{"formula": "Sr8Cu4Mn6O15S4", "sg": "C2/m", "xc": "r2SCAN+rVV10", "elongation of the equilibrium crystal shape": 1.01, "flatness of the equilibrium crystal shape": 1.02, "fraction of the Wulff shape covered by the predominant {hkl} family [%]": 32, "area-averaged γ of the equilibrium crystal shape (ECS) [J/m²]": 1.14, "E_f of a 5 nm nanoparticle [eV per atom]": -2.147, "Wulff shape sphericity Ψ": 0.93}
{"formula": "Zr2Cd", "sg": "I4/mmm", "xc": "r²SCAN", "elongation of the equilibrium crystal shape": 1, "flatness of the equilibrium crystal shape": 1.13, "fraction of the Wulff shape covered by the predominant {hkl} family [%]": 37.6, "area-averaged γ of the equilibrium crystal shape (ECS) [J/m²]": 1.56, "E_f of a 5 nm nanoparticle [eV per atom]": 0.143, "Wulff shape sphericity Ψ": 0.96}
{"formula": "lanthanum tungsten oxide (La2W19O57)", "sg": "P-1", "xc": "r²SCAN", "remark": "with most of the surface rearranged", "elongation of the equilibrium crystal shape": 1.07, "flatness of the equilibrium crystal shape": 1.109, "fraction of the Wulff shape covered by the predominant {hkl} family [%]": 15, "area-averaged γ of the equilibrium crystal shape (ECS) [J/m²]": 1.07, "E_f of a 5 nm nanoparticle [eV per atom]": -2.313, "Wulff shape sphericity Ψ": 0.92}
{"formula": "anti-ThCr2Si2-type La2BiO2", "xc": "r²SCAN", "elongation of the equilibrium crystal shape": 1.1, "flatness of the equilibrium crystal shape": 1, "fraction of the Wulff shape covered by the predominant {hkl} family [%]": 52, "area-averaged γ of the equilibrium crystal shape (ECS) [J/m²]": 0.71, "E_f of a 5 nm nanoparticle [eV per atom]": -2.790, "Wulff shape sphericity Ψ": 0.91}
{"formula": "scandium bismuth selenide (Sc2BiSe)", "sg": "R-3m", "xc": "r2SCAN+rVV10", "elongation of the equilibrium crystal shape": 1.02, "flatness of the equilibrium crystal shape": 1, "fraction of the Wulff shape covered by the predominant {hkl} family [%]": 100, "area-averaged γ of the equilibrium crystal shape (ECS) [J/m²]": 0.617, "E_f of a 5 nm nanoparticle [eV per atom]": -1.182, "Wulff shape sphericity Ψ": 0.81}
{"formula": "Y-Ni-Sn compound YNiSn", "sg": "Pnma", "xc": "r2SCAN+rVV10", "elongation of the equilibrium crystal shape": 1.06, "flatness of the equilibrium crystal shape": 1.11, "fraction of the Wulff shape covered by the predominant {hkl} family [%]": 32, "area-averaged γ of the equilibrium crystal shape (ECS) [J/m²]": 1.47, "E_f of a 5 nm nanoparticle [eV per atom]": -0.501, "Wulff shape sphericity Ψ": 0.94}
{"formula": "Ta-In compound Ta3In", "sg": "P4/mmm", "xc": "r2SCAN+rVV10", "elongation of the equilibrium crystal shape": 1, "flatness of the equilibrium crystal shape": 1.14, "fraction of the Wulff shape covered by the predominant {hkl} family [%]": 23, "area-averaged γ of the equilibrium crystal shape (ECS) [J/m²]": 2.45, "E_f of a 5 nm nanoparticle [eV per atom]": 0.345, "Wulff shape sphericity Ψ": 0.95}
{"formula": "Ca2CuO2Br2", "sg": "I4/mmm", "xc": "r2SCAN+rVV10", "elongation of the equilibrium crystal shape": 1, "flatness of the equilibrium crystal shape": 5.57, "fraction of the Wulff shape covered by the predominant {hkl} family [%]": 72, "area-averaged γ of the equilibrium crystal shape (ECS) [J/m²]": 0.35, "E_f of a 5 nm nanoparticle [eV per atom]": -2.121, "{001} Wulff area fraction [%]": 71.7}